{"compound": "Mn8Ge", "space_group": "I4/mmm", "method": "GGA-PBEsol", "volume [Å³ per atom]": 10.7}
{"compound": "Mg3HfTi2N6", "space_group": "C2/m", "system": "neutral interstitial nitrogen (N(i)), relative to the pure elements, supercell of 48 atoms", "method": "GGA-PBEsol", "formation energy [eV]": 3.47}
{"compound": "Mn2Ge", "system": "(10-10) film, about 14 Å thick, with Fe for the outermost Mn", "method": "HSE", "density of states within about 0.2 eV of the Fermi level [states/eV per atom]": 0.334, "spin polarisation near the Fermi level [%]": -22.83, "largest spin moment on one atom [μB]": 3.777}
{"compound": "wolframite NiWO4", "system": "platinum replacing nickel (Pt(Ni)), site fraction 1/4", "method": "GGA-PBEsol", "remark": "doubtful: the moment doesn't fit the electron count, so bands are partly filled on this k-mesh", "net spin moment of the cell [μB]": 4.32, "largest spin moment on one atom [μB]": 1.367}